Calculated properties

Formula  Method  Shortest interatomic distance across the interface [Å]  Interface dipole potential [eV]
hexagonal TaSi2(0001)/PbFCl-type LaSF(001) junction  r2SCAN+rVV10  2.51  -0.39